Calculated properties

| crystal | symmetry | functional | result |
|---|---|---|---|
| monoclinic LaMg3Ga2 | C2/m, No. 12 | r2SCAN | 4p-projected electron count per Ga site in the occupied bands 3.1; occupied Ga 4p band center relative to the Fermi level -1.97 eV |
| monoclinic ferrous dititanate | C2/c, No. 15 | r²SCAN+U | Bader volume averaged over Fe sites 9.4 Å3; Bader volume averaged over Ti sites 7.0 Å3; Bader volume averaged over O sites 12.6 Å3 |
| rhombohedral SrMgAg4Al2 | R-3m, No. 166 | r2SCAN | V/N 20.6 Å^3/atom |
| triclinic C12H8ClNO5S | P-1, No. 2 | r²SCAN+rVV10 | magnitude of C_Q(S) 13.4 MHz; highest-frequency S NQR line 6.71 MHz; Cl-site V_zz 35.7 ×10²¹ V/m²; η_Q(Cl) 0.14; magnitude of C_Q(Cl) 70.6 MHz; highest-frequency Cl NQR line 35.4 MHz |
| monoclinic Y6ZnS5 | C2/m, No. 12 | r2SCAN | imaginary part of the interband dielectric function at 3 eV 4.3; imaginary part of the interband dielectric function at 5 eV 4.2 |
| tetragonal Hf4Ru5Al | P4/mmm, No. 123 | r2SCAN | imaginary part of the interband dielectric function at 3 eV 19; imaginary part of the interband dielectric function at 5 eV 13 |
| orthorhombic K2CuP | Cmcm, No. 63 | r²SCAN+rVV10 | closest Cu–P contact distance 2.22 Å; closest K–K contact distance 3.29 Å |
| Fr2NbAt6 | I4/mmm | r²SCAN+rVV10 shifted to the HSE06 gap | refractive index n (λ → ∞) 2.41; high-frequency dielectric constant 5.81; index of refraction at 589 nm 3.79; birefringence Δn at long wavelengths 0.203; 589 nm birefringence 0.951; E_onset (direct absorption, α = 1/μm) 1.84 eV |
| monoclinic SnPTe3 | Pc, No. 7 | r²SCAN+rVV10 | hole effective mass along the b axis 0.69 mₑ; effective hole mass along a direction tilted 18° from the normal to the a–b plane 0.87 mₑ; hole mass 18° off the a-axis 2.4 mₑ |
| monoclinic C4H6O4Zn | P2_1/c, No. 14 | r²SCAN+rVV10 | hole DOS effective mass 8.6 mₑ; effective DOS N_v (T = 300 K) 6.3e+20 cm⁻³; energy spacing of the two uppermost valence bands 0.00 eV |
| orthorhombic Mn2Pd5Au | Pbam, No. 55 | r2SCAN | Bader volume averaged over Mn sites 10.9 Å3; Bader volume averaged over Pd sites 16.2 Å3; Bader volume averaged over Au sites 18.4 Å3 |
| rhombohedral GdSb5O12 | R-3m, No. 166 | r²SCAN shifted to the HSE06 gap | E_onset (direct absorption, α = 1/μm) 4.94 eV; calculated offset of the absorption onset above the band gap 0.26 eV; E_onset (direct absorption, α = 10/μm) 5.17 eV; α_direct at λ = 589 nm 0.00 per μm; η_max of an ideal 0.5 μm thick solar cell (direct transitions only) 0.0 % |